We ran r²SCAN+rVV10//rev-vdW-DF2 on the reaction CCHCHCHCCHC* → CCHCCHCHCC* + H* on Ru(10-11) (remark: the same calculation in rev-vdW-DF2 missed its lab check) and found that its activation energy (Ea) relative to the adsorbed reactant state is 0.88 eV.

We ran RPBE//rev-vdW-DF2 on the reaction AlH(N(CH3)3)* → Al(N(CH3)3)* + H* on Cu(111) and found that its activation energy (Ea) relative to the adsorbed reactant state is 0.38 eV.

When the reaction MoH2Cp2* → MoH2(cyclo[CCHCHCHCH])(Cp)* + H* on Mo(110) precovered with 11.4 H per nm² (simulation cell of 1.75 nm² in the surface plane) is calculated with optB88-vdW//rev-vdW-DF2 (remark: the same calculation in rev-vdW-DF2 missed its lab check on clean surfaces' barriers; an adsorbed state may be short-lived; the barrier may be far too high, as the path may not begin at the reactant's lowest pose), the activation energy (Ea) relative to the adsorbed reactant state is 1.01 eV.

When cleavage of a bond to H in BH2OCH(CH2N(CH3)2)(CH3)* forming BHOCH(CH2N(CH3)2)(CH3)* and H* on nickel (111) is calculated with rev-vdW-DF2 (remark: this method missed its lab check), the activation energy (Ea) relative to the adsorbed reactant state is 0.01 eV and the apparent activation energy relative to the gas-phase reactant is -1.71 eV.

When the reaction RuH(PF3)2* → RuH(PF3)* + PF3* on Ru/Si-terminated CsCl-type RuSi(110) is calculated with r²SCAN+rVV10//rev-vdW-DF2 (remark: the same calculation in rev-vdW-DF2 missed its lab check), the activation energy (Ea) relative to the adsorbed reactant state is 1.15 eV.

We ran RPBE//rev-vdW-DF2 on the bond-breaking step that turns adsorbed HCN into adsorbed CN plus hydrogen adatom on Al/Rh-terminated RhAl(110) and found that its activation energy (Ea) relative to the adsorbed reactant state is 0.63 eV and its apparent activation energy relative to the gas-phase reactant is 0.08 eV.

We ran r²SCAN+rVV10//rev-vdW-DF2 on the bond-breaking step that turns adsorbed CH3CH2CH2CH into adsorbed CH3CH2CH2C plus hydrogen adatom on Ni/Si-terminated NiSi(111) (remark: the same calculation in rev-vdW-DF2 missed its lab check) and found that its activation energy (Ea) relative to the adsorbed reactant state is 1.19 eV.

When the fragmentation of adsorbed Al(C2H5)3 into Al(C2H5)2 and C2H5 adspecies on Al-terminated RuAl(100) is calculated with r²SCAN+rVV10//rev-vdW-DF2 (remark: the same calculation in rev-vdW-DF2 missed its lab check), the activation energy (Ea) relative to the adsorbed reactant state is 0.95 eV and the apparent activation energy relative to the gas-phase reactant is -0.94 eV.

When the fragmentation of adsorbed SiBr2CH3 into CH3 and SiBr2 adspecies on Si-terminated Mo3Si(110) is calculated with RPBE//rev-vdW-DF2, the activation energy (Ea) relative to the adsorbed reactant state is 1.20 eV.

We ran rev-vdW-DF2 on the reaction NbCp(CO)2* → NbCp(CO)* + CO* on Si-terminated NbSi2(10-12) (remark: this method missed its lab check; the surface itself rearranges) and found that its activation energy (Ea) relative to the adsorbed reactant state is 0.34 eV.

We ran r²SCAN+rVV10//rev-vdW-DF2 on the reaction Al(N(CH3)2)2I* → Al(N(CH3)2)I* + N(CH3)2* on Al-terminated θ-CuAl2(001) (remark: the same calculation in rev-vdW-DF2 missed its lab check) and found that its activation energy (Ea) relative to the adsorbed reactant state is 1.16 eV and its apparent activation energy relative to the gas-phase reactant is -1.94 eV.

When the reaction SiH2Br* → SiHBr* + H* on Si-terminated TiSi(210) (axes b < c < a) is calculated with rev-vdW-DF2 (remark: this method missed its lab check), the activation energy (Ea) relative to the adsorbed reactant state is 0.37 eV.